Relaxed structures from a DFT study of these cases:
- a Si vacancy with added 4 H near the interface of Si4O5N2 on Si(001)
- a Si vacancy near the interface of Si4O5N2 on Si(001)

They can include metastable forms and reference structures, such as a clean host or a free molecule. Learned potentials proposed many of the starting structures, and made any amorphous part.

A periodic cell (H10N22O54Si153), relaxed in r2SCAN:
239
Lattice="11.5491 0 0 0 11.5491 0 -0.5436 -0.5228 28.8671" pbc="T T T"
O 10.905 7.306 0.166
O 0.392 11.347 0.283
O 3.305 11.323 0.31
Si 10.298 11.422 0.482
Si 2.195 3.553 0.624
Si 9.295 3.853 0.583
O 5.152 6.023 0.58
Si 4.572 7.534 0.641
Si 4.947 11.251 0.617
Si 5.206 3.286 0.816
Si 9.457 7.453 1.002
Si 2.27 7.588 1
Si 1.844 11.348 1.103
Si 9.556 1.789 1.802
O 5.552 8.071 1.828
Si 9.543 9.586 1.95
Si 5.467 5.238 2.029
Si 1.782 5.521 1.994
Si 5.485 1.457 2.122
Si 1.831 1.826 2.208
Si 9.358 5.525 2.234
Si 5.529 9.662 2.279
Si 1.813 9.421 2.364
Si 7.58 1.719 3.254
Si 11.351 1.856 3.397
Si 7.374 5.61 3.419
Si 11.397 5.558 3.41
Si 7.609 9.655 3.383
Si 3.635 5.557 3.485
Si 11.333 9.455 3.499
Si 3.689 1.724 3.609
Si 3.681 9.563 3.726
Si 7.49 3.648 4.725
Si 7.489 7.613 4.7
Si 7.576 -0.064 4.812
Si 11.375 3.702 4.841
Si 11.351 7.496 4.797
Si 11.359 11.447 4.771
Si 3.689 3.684 4.894
Si 3.689 7.508 4.857
Si 3.634 11.448 5.034
Si 9.413 3.698 6.146
Si 9.404 7.528 6.123
Si 9.473 -0.107 6.182
Si 1.741 3.681 6.22
Si 5.631 3.671 6.197
Si 1.73 7.531 6.173
Si 5.628 7.553 6.173
Si 1.663 11.434 6.241
Si 5.647 11.427 6.209
Si 5.639 5.621 7.537
Si 9.416 5.623 7.526
Si 1.706 9.472 7.521
Si 5.606 9.479 7.536
Si 9.442 9.473 7.495
Si 1.721 1.781 7.599
Si 5.612 1.77 7.577
Si 9.453 1.796 7.557
Si 1.741 5.624 7.564
Si 3.673 1.756 8.915
Si 7.527 1.767 8.917
Si 11.364 1.78 8.946
Si 3.692 5.63 8.906
Si 7.527 5.616 8.929
Si 11.352 5.628 8.913
Si 3.643 9.495 8.862
Si 7.532 9.478 8.886
Si 11.355 9.483 8.889
Si 3.653 7.593 10.244
Si -0.169 -0.163 10.296
Si 3.656 -0.168 10.274
Si 7.522 -0.158 10.272
Si -0.174 3.695 10.284
Si 3.682 3.681 10.26
Si 7.512 3.676 10.27
Si -0.175 7.584 10.258
Si 7.52 7.565 10.255
Si 5.582 -0.164 11.625
Si 9.443 -0.159 11.635
Si 9.435 3.623 11.603
Si 1.768 3.665 11.636
Si 5.593 3.68 11.637
Si 1.742 7.571 11.65
Si 5.579 7.645 11.595
Si 9.451 7.591 11.597
Si 1.764 -0.171 11.684
Si 9.477 5.598 12.816
Si 5.51 5.694 12.864
Si 5.571 1.732 13.004
Si 9.45 1.73 13.036
Si 1.748 5.601 12.962
Si 9.429 9.492 13.013
Si 1.752 1.762 13.053
Si 1.804 9.466 13.087
Si 5.623 9.525 13.067
Si 7.519 5.768 14.023
Si -0.228 5.44 14.24
Si 3.661 5.702 14.344
Si -0.2 9.475 14.349
Si -0.183 1.68 14.428
Si 7.492 1.71 14.368
Si 3.687 1.794 14.425
Si 3.751 9.521 14.504
Si 7.561 9.635 14.479
Si 7.333 3.853 15.268
Si -0.176 7.41 15.441
Si 7.549 7.559 15.563
Si 3.654 3.788 15.713
Si -0.107 -0.247 15.836
Si -0.297 3.595 15.789
Si 3.878 7.55 15.828
Si 3.656 -0.087 15.861
Si 7.621 -0.026 16.047
H 1.02 7.214 16.278
Si 9.061 3.85 16.735
Si 9.489 7.05 16.709
Si 5.643 4.436 16.797
H 2.78 7.429 16.809
Si 5.839 6.785 16.916
H 1.778 1.841 17.026
Si 1.747 3.328 17.013
Si 1.772 10.78 17.071
Si 5.556 -0.051 17.283
Si 9.712 -0.047 17.444
N 9.293 5.437 17.421
H 1.29 8.761 17.718
O 8.311 2.763 17.774
O 5.361 10.089 18.179
O 6.057 3.947 18.346
N 5.661 1.331 18.419
N 9.953 7.641 18.447
H 11 7.816 18.366
O 1.046 8.041 18.399
O 9.526 10.207 18.44
O 10.223 1.118 18.516
O 6.322 6.953 18.487
Si 6.906 2.581 18.596
O 1.979 3.769 18.588
Si 9.743 5.938 18.959
Si 1.84 -0.069 19.317
O 11.172 5.422 19.473
O 3.368 8.656 19.537
Si 9.394 8.986 19.476
Si 4.4 9.922 19.505
N 3.568 -0.106 19.588
Si 4.551 1.3 19.784
Si 1.767 8.436 19.809
N 1.053 1.5 19.904
Si 7.142 7.029 19.875
Si 10.879 1.347 20
Si 1.942 3.032 20.047
N 7.813 8.636 19.979
O 7.423 2.301 20.096
N 8.52 5.929 20.113
N 1.243 10.054 20.256
N 3.503 2.507 20.579
O 1.37 7.093 20.725
O 7.56 -0.334 20.767
Si 0.479 5.684 20.843
O 10.377 9.076 20.796
O 5.401 9.655 20.758
O 10.581 0.04 20.901
O 10.17 2.539 20.86
H 6.152 6.803 20.924
O 1.352 4.282 21.011
Si 6.996 9.721 21.031
Si 7.067 1.16 21.214
N 5.389 1.131 21.337
Si -0.113 10.272 21.258
Si 9.032 5.638 21.739
N 10.761 5.867 22.035
H 2.93 0.49 22.088
Si 3.901 1.587 22.07
Si 9.279 2.662 22.237
O 8.634 4.145 22.212
O 8.037 1.621 22.423
O 8.092 6.686 22.538
O 7.309 9.249 22.561
O 0.402 10.468 22.784
Si 7.224 7.809 23.306
O 5.636 7.426 23.358
O 10.207 2.425 23.533
O 3.968 2.042 23.637
Si 10.972 6.167 23.726
H 1.241 4.703 23.762
O 10.823 7.752 24.079
Si 0.985 10.943 24.243
H 7.08 4.384 24.329
N 0.867 5.463 24.317
O 3.224 8.103 24.334
O 2.51 -0.048 24.378
O 9.645 5.544 24.444
Si 4.703 7.516 24.681
O 0.086 0.621 24.778
Si 3.588 1.052 24.913
N 7.839 7.755 24.904
Si 10.463 1.706 24.96
N 7.111 4.961 25.157
N 0.879 9.507 25.159
Si 8.387 6.092 25.313
Si 10.908 8.771 25.349
O 4.913 0.273 25.422
O 4.599 6.03 25.363
O 9.79 9.934 25.412
Si 2.201 8.521 25.547
O 9.173 0.939 25.57
N 5.382 8.62 25.813
O 10.889 2.865 25.987
Si 1.356 5.566 25.973
Si 7.062 8.836 26.023
N 7.269 10.557 26.01
O 3.035 1.973 26.12
Si 5.735 5.151 26.156
O 1.809 7.096 26.214
Si 8.893 11.031 26.223
O 2.487 4.491 26.4
Si 5.933 -0.078 26.651
O 10.868 7.939 26.729
O 2.973 9.395 26.653
N 5.106 3.678 26.785
N 8.874 6.162 26.937
Si 3.411 3.3 27.009
N 0.014 5.285 27.02
Si 4.464 9.103 27.169
O 6.492 1.301 27.295
Si -0.404 3.653 27.364
O 6.295 6.042 27.404
Si 10.458 6.532 27.43
O 7.462 8.387 27.538
O 9.228 11.033 27.814
Si 6.092 2.76 27.918
Si 7.627 6.801 27.94
N 5.11 10.538 27.88
O 0.741 2.833 28.148
O 4.379 7.885 28.209
O 7.463 3.444 28.439
O 9.936 3.655 28.405
H 1.208 7.32 28.514
N 3.2 2.987 28.72

A periodic cell (H10N22O54Si153, charge +4), relaxed in r2SCAN:
239
Lattice="11.5491 0 0 0 11.5491 0 -0.5436 -0.5228 28.8671" pbc="T T T"
O 10.915 7.308 0.171
O 0.407 11.356 0.326
O 3.318 11.335 0.359
Si 10.309 11.431 0.489
Si 9.294 3.854 0.567
O 5.163 6.024 0.601
Si 4.592 7.539 0.65
Si 4.963 11.274 0.623
Si 2.196 3.552 0.652
Si 5.198 3.278 0.818
Si 9.47 7.457 1.007
Si 2.29 7.587 1.011
Si 1.854 11.357 1.131
Si 9.566 1.799 1.82
O 5.591 8.091 1.818
Si 5.485 5.237 2.04
Si 1.802 5.527 2.038
Si 9.551 9.59 1.967
Si 5.509 1.47 2.161
Si 9.389 5.524 2.236
Si 1.841 1.837 2.264
Si 5.554 9.665 2.305
Si 1.824 9.408 2.394
Si 7.605 1.724 3.277
Si 11.355 1.864 3.419
Si 7.404 5.601 3.42
Si 11.413 5.557 3.425
Si 7.631 9.664 3.407
Si 3.66 5.546 3.503
Si 11.338 9.471 3.512
Si 3.713 1.722 3.637
Si 3.694 9.562 3.743
Si 7.513 3.656 4.746
Si 7.515 7.612 4.705
Si 7.603 -0.061 4.838
Si 11.375 7.502 4.809
Si 11.376 11.451 4.8
Si 3.713 3.687 4.931
Si 11.389 3.713 4.871
Si 3.718 7.5 4.878
Si 3.667 11.437 5.068
Si 9.424 7.536 6.126
Si 9.491 -0.1 6.208
Si 1.761 3.686 6.239
Si 5.663 3.674 6.219
Si 9.431 3.708 6.167
Si 1.752 7.538 6.179
Si 5.661 7.556 6.18
Si 5.683 11.431 6.237
Si 1.683 -0.109 6.259
Si 9.442 5.639 7.535
Si 1.739 9.473 7.534
Si 9.47 9.474 7.506
Si 1.747 1.788 7.616
Si 5.644 1.779 7.604
Si 9.476 1.806 7.574
Si 1.765 5.634 7.574
Si 5.661 5.63 7.551
Si 5.64 9.476 7.552
Si 3.7 1.763 8.926
Si 7.563 1.778 8.943
Si 3.718 5.643 8.912
Si 7.557 5.641 8.94
Si 11.375 5.645 8.917
Si 3.675 9.494 8.87
Si 7.564 9.476 8.902
Si 11.38 9.484 8.895
Si -0.164 1.787 8.953
Si -0.146 -0.157 10.291
Si 3.684 -0.165 10.272
Si 7.553 -0.159 10.277
Si -0.148 3.71 10.277
Si 3.704 3.692 10.259
Si 7.55 3.707 10.278
Si -0.144 7.591 10.268
Si 3.683 7.597 10.255
Si 7.553 7.575 10.287
Si 5.61 -0.159 11.621
Si 9.474 -0.163 11.64
Si 1.788 3.679 11.627
Si 5.622 3.708 11.625
Si 9.48 3.672 11.617
Si 9.497 7.605 11.633
Si 5.601 7.655 11.62
Si 1.785 -0.175 11.67
Si 1.773 7.57 11.659
Si 9.547 5.627 12.876
Si 5.542 5.697 12.881
Si 1.771 1.762 13.022
Si 5.621 1.755 12.969
Si 9.452 1.753 12.997
Si 1.768 5.597 12.966
Si 9.475 9.509 13.048
Si 1.816 9.474 13.079
Si 5.66 9.546 13.079
Si 7.555 5.788 14.037
Si -0.142 5.521 14.337
Si 3.673 5.687 14.348
Si -0.181 1.682 14.369
Si 7.52 1.737 14.36
Si 3.725 1.809 14.362
Si -0.147 9.375 14.399
Si 3.759 9.502 14.481
Si 7.595 9.641 14.5
Si 7.358 3.867 15.273
Si 7.578 7.567 15.579
Si 3.724 3.755 15.725
Si 0.046 7.413 15.66
Si -0.184 -0.242 15.781
Si 3.786 -0.063 15.792
Si 11.239 3.567 15.765
Si 3.898 7.544 15.818
Si 7.657 0.006 16.035
Si 9.558 7.055 16.664
Si 9.075 3.859 16.752
Si 5.691 4.453 16.828
H 2.756 7.507 16.759
Si 5.858 6.807 16.933
Si 1.77 0.104 16.99
H 1.743 1.741 16.987
Si 1.745 3.426 16.962
Si 5.627 0.008 17.291
N 9.325 5.445 17.415
Si 9.7 -0.024 17.47
H 1.099 7.721 17.485
O 8.353 2.773 17.803
O 5.415 10.147 18.175
N 5.687 1.375 18.43
O 6.108 3.98 18.378
H 10.925 7.821 18.413
O 10.279 1.124 18.532
O 6.298 6.99 18.509
N 9.896 7.662 18.455
O 1.032 7.813 18.498
O 9.499 10.237 18.464
Si 6.95 2.609 18.629
O 1.967 3.668 18.559
Si 9.705 5.966 18.958
Si 1.882 0.015 19.378
O 3.391 8.727 19.406
O 11.172 5.489 19.478
Si 9.359 9.001 19.483
Si 4.46 9.979 19.488
N 3.595 -0.069 19.581
Si 1.813 8.544 19.668
Si 4.592 1.343 19.802
Si 7.118 7.04 19.9
Si 10.868 1.356 20.041
N 1.06 1.499 19.96
N 7.798 8.643 20.02
O 7.46 2.295 20.12
Si 1.967 3.007 20.062
N 8.496 5.927 20.119
N 1.214 10.092 20.113
N 3.522 2.526 20.589
O 7.557 -0.335 20.788
O 10.411 9.063 20.762
O 5.388 9.662 20.77
O 10.582 0.042 20.932
O 10.186 2.56 20.891
Si 0.374 5.561 20.894
H 6.126 6.8 20.944
O 1.466 7.147 20.854
O 1.352 4.267 20.996
Si 6.988 9.727 21.076
Si 7.09 1.161 21.243
Si -0.109 10.267 21.228
N 5.407 1.155 21.348
H 1.915 7.249 21.714
Si 8.975 5.638 21.755
H 2.948 0.501 22.079
Si 3.923 1.596 22.099
N 10.728 5.843 22.064
O 8.598 4.144 22.214
Si 9.274 2.676 22.27
O 8.06 1.608 22.452
O 8.076 6.714 22.538
O 7.282 9.262 22.601
O 0.541 10.395 22.696
Si 7.203 7.815 23.339
O 5.619 7.42 23.369
O 10.21 2.485 23.559
O 3.971 2.044 23.657
Si 10.941 6.151 23.774
H 1.02 4.529 23.902
O 10.824 7.741 24.073
Si 1.014 10.918 24.201
N 0.861 5.446 24.309
O 3.214 8.101 24.322
O 2.527 -0.058 24.372
H 7.061 4.358 24.369
O 9.607 5.53 24.454
O 0.065 0.588 24.637
Si 4.695 7.519 24.701
Si 3.593 1.044 24.934
Si 10.491 1.697 24.949
N 7.828 7.752 24.926
N 0.874 9.5 25.133
N 7.084 4.963 25.178
Si 8.359 6.086 25.341
Si 10.902 8.769 25.35
O 4.923 0.277 25.434
O 4.577 6.042 25.391
O 9.787 9.93 25.409
Si 2.194 8.521 25.546
O 9.208 0.943 25.585
N 5.374 8.635 25.82
O 11.005 2.82 25.976
Si 1.348 5.558 25.983
Si 7.057 8.844 26.045
N 7.279 10.563 26.028
O 3.024 1.957 26.139
Si 5.712 5.157 26.18
O 1.796 7.09 26.195
Si 8.906 11.034 26.23
O 2.468 4.476 26.413
Si 5.946 -0.068 26.662
O 10.868 7.926 26.721
O 2.958 9.395 26.655
N 5.089 3.679 26.802
Si 3.399 3.29 27.017
N 0.002 5.27 27.023
N 8.862 6.161 26.957
Si 4.453 9.116 27.175
O 6.508 1.31 27.307
Si -0.398 3.631 27.359
O 6.282 6.05 27.424
Si 10.452 6.524 27.435
O 7.449 8.392 27.561
O 9.256 11.031 27.821
Si 6.083 2.762 27.924
N 5.104 10.551 27.889
Si 7.616 6.806 27.959
O 0.715 2.835 28.21
O 4.367 7.901 28.219
O 9.883 3.602 28.325
O 7.421 3.47 28.494
H 1.217 7.313 28.527
N 3.189 2.98 28.74

A periodic cell (H10N22O54Si153, charge +4), relaxed in r2SCAN:
239
Lattice="11.5491 0 0 0 11.5491 0 -0.5436 -0.5228 28.8671" pbc="T T T"
O 10.912 7.308 0.178
O 0.409 11.35 0.313
O 3.317 11.327 0.347
Si 10.313 11.425 0.49
Si 9.292 3.849 0.578
O 5.159 6.018 0.598
Si 4.96 11.261 0.633
Si 2.192 3.548 0.66
Si 4.585 7.532 0.653
Si 5.199 3.275 0.831
Si 9.468 7.454 1.018
Si 2.285 7.582 1.016
Si 1.855 11.35 1.127
Si 9.567 1.792 1.815
O 5.585 8.079 1.821
Si 5.482 5.235 2.041
Si 1.796 5.522 2.033
Si 9.556 9.589 1.964
Si 5.505 1.459 2.157
Si 9.385 5.519 2.24
Si 1.841 1.826 2.256
Si 5.553 9.658 2.298
Si 1.828 9.411 2.39
Si 7.603 1.718 3.271
Si 11.356 1.857 3.417
Si 7.399 5.6 3.42
Si 11.411 5.554 3.426
Si 7.632 9.656 3.398
Si 3.657 5.547 3.501
Si 11.344 9.462 3.511
Si 3.711 1.719 3.636
Si 3.7 9.559 3.742
Si 7.512 3.65 4.736
Si 7.514 7.609 4.699
Si 7.602 -0.067 4.827
Si 11.371 7.497 4.805
Si 11.377 11.446 4.79
Si 3.712 3.683 4.923
Si 11.39 3.706 4.863
Si 3.714 7.5 4.871
Si 3.665 11.437 5.062
Si 9.422 7.528 6.122
Si 9.492 -0.109 6.197
Si 1.76 3.681 6.234
Si 5.663 3.67 6.212
Si 9.429 3.701 6.159
Si 1.751 7.531 6.176
Si 5.66 7.552 6.174
Si 5.685 11.425 6.228
Si 1.684 11.433 6.252
Si 5.663 5.625 7.543
Si 9.438 5.632 7.529
Si 1.734 9.468 7.526
Si 5.638 9.47 7.543
Si 9.468 9.468 7.497
Si 1.745 1.781 7.607
Si 5.647 1.773 7.595
Si 9.475 1.798 7.563
Si 1.762 5.629 7.568
Si -0.167 1.779 8.944
Si 3.702 1.756 8.912
Si 7.566 1.768 8.938
Si 3.718 5.636 8.903
Si 7.556 5.633 8.938
Si 11.372 5.637 8.91
Si 3.674 9.489 8.86
Si 7.566 9.47 8.894
Si 11.379 9.479 8.887
Si 3.711 3.682 10.245
Si 3.686 7.591 10.245
Si -0.153 -0.164 10.284
Si 3.688 -0.171 10.261
Si 7.55 -0.17 10.274
Si -0.153 3.702 10.269
Si 7.549 3.7 10.275
Si -0.147 7.586 10.259
Si 7.552 7.57 10.281
Si 1.787 -0.179 11.649
Si 5.609 -0.174 11.619
Si 9.471 -0.168 11.641
Si 1.791 3.667 11.604
Si 5.622 3.697 11.619
Si 9.482 3.661 11.615
Si 1.772 7.564 11.642
Si 9.5 7.604 11.627
Si 5.602 7.651 11.614
Si 1.785 5.585 12.94
Si 9.527 5.627 12.866
Si 5.558 5.689 12.868
Si 5.629 1.742 12.962
Si 9.441 1.747 13.004
Si 1.77 1.755 13.005
Si 9.457 9.502 13.049
Si 1.834 9.472 13.057
Si 5.66 9.535 13.084
Si 7.552 5.793 14.05
Si 3.722 1.78 14.338
Si -0.128 5.485 14.297
Si 3.686 5.695 14.319
Si -0.174 1.669 14.357
Si 7.511 1.729 14.373
Si -0.124 9.413 14.37
Si 3.756 9.482 14.48
Si 7.588 9.627 14.515
Si 7.346 3.867 15.275
Si -0.119 7.412 15.535
Si 7.568 7.558 15.602
Si 3.74 3.747 15.673
Si -0.198 -0.238 15.795
Si 3.781 -0.076 15.791
Si 11.181 3.557 15.751
Si 3.823 7.528 15.829
Si 7.641 -0.004 16.047
H 2.594 7.471 16.675
Si 1.727 3.354 16.803
Si 9.038 3.876 16.782
Si 5.681 4.459 16.83
Si 9.533 7.093 16.781
Si 1.767 0.045 16.984
Si 5.816 6.817 16.954
H 1.758 1.757 17.066
Si 5.61 -0.01 17.302
N 9.339 5.437 17.437
Si 9.675 -0.034 17.477
O 8.319 2.781 17.822
O 5.368 10.126 18.172
O 6.053 3.959 18.386
H 0.04 7.846 18.379
O 1.036 7.906 18.408
O 10.257 1.135 18.523
N 5.669 1.354 18.453
O 6.283 6.969 18.525
N 9.873 7.647 18.452
O 9.492 10.241 18.475
Si 6.921 2.602 18.648
O 2.158 3.705 18.562
H 2.926 4.304 18.562
Si 9.722 6.007 18.976
Si 1.869 0.006 19.372
O 3.339 8.716 19.422
Si 9.386 8.955 19.449
O -0.356 5.487 19.487
Si 4.433 9.951 19.499
N 3.575 -0.083 19.602
Si 1.75 8.566 19.659
Si 4.591 1.305 19.833
N 1.038 1.536 19.91
Si 7.139 7.037 19.904
Si 10.832 1.373 20.03
N 7.809 8.639 20.018
O 7.431 2.296 20.139
N 8.503 5.907 20.135
N 1.19 10.12 20.133
Si 1.964 2.962 20.176
N 3.528 2.512 20.631
O 7.549 -0.344 20.784
O 10.408 9.069 20.767
O 5.385 9.645 20.761
O 10.578 0.07 20.935
O 10.173 2.579 20.889
Si 0.361 5.58 20.913
H 6.144 6.798 20.947
O 1.449 7.121 20.858
O 1.356 4.271 20.986
Si 6.993 9.71 21.069
Si -0.138 10.279 21.246
Si 7.093 1.145 21.257
N 5.407 1.129 21.373
H 1.916 7.229 21.709
Si 8.963 5.627 21.77
H 2.947 0.49 22.101
Si 3.94 1.567 22.146
N 10.719 5.826 22.081
O 8.584 4.134 22.241
Si 9.272 2.675 22.286
O 8.069 1.593 22.457
O 8.072 6.709 22.548
O 7.275 9.257 22.6
O 0.515 10.42 22.71
Si 7.199 7.812 23.348
O 5.616 7.415 23.374
O 10.226 2.47 23.556
O 3.979 2.034 23.687
Si 10.935 6.145 23.793
H 0.966 4.493 23.95
O 10.825 7.737 24.075
Si 1.007 10.92 24.221
N 0.856 5.434 24.318
O 3.213 8.096 24.321
O 2.523 -0.059 24.379
H 7.061 4.352 24.379
O 9.6 5.524 24.464
O 0.072 0.595 24.671
Si 4.693 7.513 24.708
N 7.826 7.75 24.933
Si 3.587 1.032 24.968
Si 10.487 1.697 24.966
N 0.872 9.494 25.134
N 7.079 4.96 25.184
O 4.919 0.264 25.449
O 4.573 6.034 25.394
Si 8.352 6.083 25.354
Si 10.898 8.765 25.355
O 9.788 9.931 25.404
Si 2.195 8.517 25.548
O 9.199 0.939 25.58
N 5.371 8.628 25.825
O 10.983 2.833 25.982
Si 1.347 5.554 25.996
N 7.277 10.557 26.031
Si 7.053 8.839 26.054
O 3.015 1.952 26.159
Si 5.708 5.151 26.19
O 1.794 7.087 26.192
Si 8.903 11.029 26.233
O 2.468 4.47 26.416
Si 5.947 -0.077 26.678
O 10.864 7.922 26.723
O 2.959 9.395 26.651
N 5.087 3.673 26.808
Si 3.397 3.289 27.036
N 0.002 5.27 27.033
N 8.86 6.159 26.965
Si 4.451 9.11 27.182
O 6.505 1.305 27.313
Si -0.399 3.631 27.374
O 6.28 6.048 27.427
Si 10.45 6.522 27.445
O 7.447 8.387 27.568
O 9.257 11.027 27.819
Si 6.082 2.757 27.936
N 5.107 10.54 27.897
Si 7.613 6.801 27.971
O 0.722 2.829 28.205
O 4.357 7.89 28.218
O 9.889 3.607 28.344
O 7.426 3.464 28.49
H 1.216 7.311 28.531
N 3.189 2.979 28.751

A periodic cell (H10N22O54Si153, charge +4), relaxed in r2SCAN:
239
Lattice="11.5491 0 0 0 11.5491 0 -0.5436 -0.5228 28.8671" pbc="T T T"
O 10.892 7.301 0.14
O 3.303 11.324 0.388
O 0.404 11.351 0.35
Si 9.275 3.818 0.498
Si 10.304 11.413 0.501
O 5.119 6.018 0.616
Si 4.95 11.27 0.627
Si 2.144 3.558 0.701
Si 4.575 7.544 0.66
Si 5.12 3.258 0.824
Si 9.464 7.458 1.001
Si 2.279 7.588 1.037
Si 1.844 11.359 1.163
Si 9.574 1.796 1.817
O 5.605 8.092 1.806
Si 5.472 5.222 2.04
Si 9.564 9.579 1.991
Si 1.819 5.534 2.084
Si 5.507 1.465 2.174
Si 9.426 5.497 2.188
Si 1.847 1.834 2.309
Si 5.569 9.659 2.314
Si 1.834 9.407 2.429
Si 7.617 1.729 3.281
Si 11.356 1.867 3.436
Si 7.433 5.582 3.389
Si 11.418 5.559 3.437
Si 7.644 9.663 3.427
Si 3.682 5.551 3.541
Si 11.348 9.481 3.539
Si 3.73 1.72 3.669
Si 3.714 9.568 3.768
Si 7.553 7.595 4.701
Si 7.547 3.662 4.755
Si 11.41 7.502 4.826
Si 11.405 11.458 4.824
Si 7.632 -0.053 4.854
Si 11.419 3.716 4.889
Si 3.764 7.504 4.908
Si 3.754 3.687 4.963
Si 3.712 11.438 5.106
Si 9.457 7.553 6.141
Si 9.524 -0.08 6.23
Si 5.71 3.687 6.248
Si 9.467 3.721 6.184
Si 1.788 7.554 6.198
Si 5.714 7.568 6.204
Si 1.716 -0.09 6.285
Si 5.731 -0.092 6.283
Si 1.794 3.699 6.259
Si 9.505 5.653 7.549
Si 9.53 9.492 7.522
Si 1.803 1.805 7.646
Si 9.54 1.823 7.598
Si 1.825 5.647 7.594
Si 5.727 5.644 7.582
Si 1.797 9.488 7.555
Si 5.715 9.491 7.584
Si 5.721 1.807 7.662
Si -0.114 5.676 8.938
Si 3.777 5.668 8.935
Si -0.112 9.511 8.92
Si 3.737 9.517 8.889
Si 7.643 9.508 8.94
Si -0.107 1.82 8.991
Si 3.755 1.798 8.962
Si 7.658 1.817 9.002
Si 7.631 5.663 8.963
Si -0.069 -0.133 10.32
Si 3.76 -0.142 10.295
Si 7.66 -0.13 10.332
Si 3.776 3.73 10.299
Si -0.067 3.751 10.313
Si 7.687 3.753 10.34
Si -0.062 7.617 10.297
Si 3.76 7.623 10.277
Si 7.665 7.595 10.305
Si 5.69 -0.132 11.639
Si 5.725 3.725 11.623
Si 5.705 7.678 11.603
Si 1.86 -0.14 11.699
Si 9.583 -0.13 11.714
Si 1.852 3.743 11.677
Si 9.615 3.773 11.728
Si 1.852 7.612 11.69
Si 9.591 7.635 11.68
Si 5.711 5.718 12.845
Si 1.847 1.809 13.038
Si 5.698 1.787 12.984
Si 9.567 1.811 13.05
Si 1.881 5.667 13.036
Si 9.751 5.74 13.046
Si 1.907 9.509 13.116
Si 9.58 9.509 13.12
Si 5.77 9.552 13.065
Si 7.679 5.826 14.07
Si 3.862 5.726 14.288
Si -0.069 1.757 14.434
Si 7.602 1.761 14.363
Si 3.79 1.861 14.374
Si -0.036 9.488 14.485
Si 3.883 9.54 14.459
Si 7.665 9.66 14.526
Si 0.094 5.709 14.594
Si 7.45 3.887 15.275
Si 7.648 7.588 15.615
Si 3.852 -0.029 15.745
Si 3.832 3.843 15.703
Si -0.131 -0.154 15.835
Si -0.191 3.653 15.831
Si 3.992 7.556 15.757
Si 7.706 0.038 16.034
Si 0.068 7.699 16.047
H 2.783 7.332 16.578
Si 9.139 3.843 16.781
Si 5.79 4.488 16.834
Si 1.884 3.394 16.931
Si 5.899 6.836 16.937
Si 9.542 7.122 16.866
Si 1.879 11.171 16.924
Si 5.661 0.075 17.258
H 2.052 1.973 17.304
N 9.387 5.411 17.449
Si 9.691 -0.077 17.5
O 0.915 8.011 17.51
O 8.381 2.788 17.833
O 5.457 10.22 18.116
Si 1.714 9.255 18.255
N 5.685 1.423 18.422
O 6.159 4.01 18.395
O 9.421 10.166 18.437
O 6.251 6.992 18.53
O 10.187 1.074 18.584
N 9.72 7.574 18.554
Si 6.971 2.618 18.654
O 2.018 3.98 18.72
H 2.643 4.717 18.834
H 0.075 5.021 18.831
O 3.227 8.866 18.858
Si 9.537 5.974 19.016
Si 1.843 0.143 19.147
Si 4.352 9.978 19.304
N 3.55 -0.024 19.517
Si 9.344 8.932 19.495
O 11.065 5.286 19.583
N 1.03 10.205 19.616
Si 4.575 1.334 19.784
N 1.003 1.575 19.811
Si 7.059 7.023 19.932
Si 10.823 1.327 20.061
O 7.457 2.245 20.142
N 7.766 8.594 20.084
Si 1.919 2.94 20.204
N 8.357 5.799 20.174
N 3.504 2.534 20.606
O 5.238 9.552 20.605
O 10.42 9.055 20.74
O 7.431 11.135 20.757
O 10.122 2.515 20.927
O 1.363 6.592 20.894
H 6.037 6.786 20.95
O 10.679 0.03 20.99
Si 6.828 9.656 21.029
Si 0.004 10.204 21.017
Si 0.316 5.391 21.127
Si 7.053 1.089 21.238
O 1.135 3.981 21.182
N 5.372 1.14 21.339
H 1.975 6.877 21.581
Si 8.804 5.511 21.811
H 2.902 0.492 22.05
Si 3.901 1.562 22.103
N 10.538 5.682 22.11
Si 9.196 2.598 22.301
O 8.416 4.021 22.271
O 8.039 1.467 22.458
O 0.789 10.287 22.456
O 7.956 6.638 22.576
O 7.048 9.203 22.581
Si 7.076 7.765 23.338
O 5.517 7.3 23.403
O 10.133 2.49 23.599
O 3.935 2.01 23.659
Si 10.805 6.081 23.788
H 0.782 4.394 23.979
O 10.707 7.677 24.038
Si 1.025 10.823 24.014
N 0.738 5.362 24.293
O 3.153 8.064 24.319
O 2.499 -0.104 24.352
O -0.006 0.468 24.372
H 6.961 4.33 24.428
O 9.493 5.471 24.507
Si 4.615 7.482 24.731
Si 3.546 1.003 24.928
Si 10.524 1.604 24.901
N 7.732 7.737 24.923
N 0.811 9.443 25.012
N 6.98 4.954 25.221
Si 10.842 8.721 25.293
O 4.889 0.26 25.433
Si 8.254 6.077 25.365
O 9.724 9.873 25.406
O 4.476 6.038 25.485
Si 2.112 8.474 25.513
O 9.26 0.891 25.618
N 5.299 8.638 25.815
O -0.378 2.661 25.946
Si 1.259 5.502 25.958
Si 6.984 8.839 26.044
N 7.243 10.558 26.041
O 2.977 1.911 26.142
Si 5.629 5.153 26.239
O 1.712 7.034 26.153
Si 8.885 10.991 26.242
O 2.375 4.417 26.407
O 2.855 9.346 26.65
Si 5.908 -0.073 26.663
O 10.837 7.874 26.668
N 5.014 3.662 26.832
Si 3.329 3.253 27.016
N -0.091 5.2 26.995
N 8.784 6.167 26.972
Si 4.365 9.117 27.162
O 6.467 1.305 27.319
Si -0.453 3.541 27.307
Si 10.393 6.49 27.405
O 6.22 6.04 27.479
O 7.37 8.393 27.567
O 9.24 10.967 27.836
Si 6.01 2.743 27.947
N 5.036 10.55 27.875
Si 7.555 6.817 27.984
O 9.699 3.428 28.079
O 4.31 7.914 28.229
O 0.573 2.846 28.338
O 7.303 3.469 28.596
H 1.194 7.292 28.553
N 3.109 2.954 28.744
